formula & symmetry & case & functional & remark & isotropic hyperfine coupling constant of ¹⁷⁷Hf [MHz] & dipolar ¹⁷⁷Hf hyperfine coupling constant T (A∥ = a$_{iso}$ + 2T) [MHz] \\
\hline
monoclinic HfO2 & P21/c & F on O's site next to Sr on Hf's site, charge 0, spin 1/2, on the O site with 3 Hf at a mean 2.08 Å, about C1 symmetry, nucleus: Hf with 7 O at 2.03 to 2.27 Å, 3.91 Å from the atom with the most spin & HSE06 hybrid DFT & this charge is never the stable one; the isotropic part lacks core polarization & 7.94 & 3.34 \\